Calculated properties

compound; symmetry; system; method; remark; result
MgAu2F8; P2_1/c; O replacing F, 4e site (0.07, 0.1, 0.19); r²SCAN with HSE06 band edges; -; 300 K emission peak width (FWHM) for capture of a VBM hole by the -1 charge state 0.47 eV
Zn3WN4; Pmn2_1; Ce replacing Zn, 2a (0, 0.17, 0); r²SCAN with HSE06 band edges; -; 300 K emission peak width (FWHM) for capture of a CBM electron by the +2 charge state 0.39 eV
Li2Ti6O13; C2/m; Cl on O's site, site 4i at 0.16 0 0.9; r²SCAN with HSE06 band edges; further charges may be stable; 300 K emission peak width (FWHM) for capture of a VBM hole by the 0 charge state 0.60 eV
PbTeO3; P4_1; Ho replacing Pb; r²SCAN with HSE06 band edges; -; 300 K emission peak width (FWHM) for capture of a VBM hole by the 0 charge state 0.70 eV
BaS3; P-42_1m; F replacing S, 4e site (0.18, 0.68, 0.48); r²SCAN+rVV10 with HSE06 band edges; -; 300 K emission peak width (FWHM) for capture of a CBM electron by the 0 charge state 0.39 eV
RbAg3S2; C2/m; N replacing S, Wyck. 4i, x/a = 0.48, y/b = 0, z/c = 0.77; r²SCAN with HSE06 band edges; -; 300 K emission peak width (FWHM) for capture of a VBM hole by the -1 charge state 0.39 eV
tetragonal PbTiO3; P4mm; Nb on Ti's site; DFT-HSE06; further charges may be stable; 300 K emission peak width (FWHM) for capture of a VBM hole by the 0 charge state 0.51 eV
LiBeN; P21/c; Be vacancy; r²SCAN with HSE06 band edges; -; 300 K emission peak width (FWHM) for capture of a CBM electron by the -1 charge state 0.59 eV
Al7BN8; Cm; N vacancy, site 2a at 0.42 0 0.67; DD-RSH-CAM; -; 300 K emission peak width (FWHM) for capture of a CBM electron by the +2 charge state 0.70 eV
fluoborite (Mg3(BO3)F3); -; O vacancy; r²SCAN with HSE06 band edges; further charges may be stable; 300 K emission peak width (FWHM) for capture of a VBM hole by the 0 charge state 0.98 eV
Ga4As3P; P-43m; Ga vacancy; r²SCAN with HSE06 band edges; -; 300 K emission peak width (FWHM) for capture of a CBM electron by the -2 charge state 0.24 eV
Bi3TaO7; P-1; Sn on Bi's site, site 2i at 0.27 0.54 0.87; r²SCAN with HSE06 band edges; -; 300 K emission peak width (FWHM) for capture of a CBM electron by the 0 charge state 0.65 eV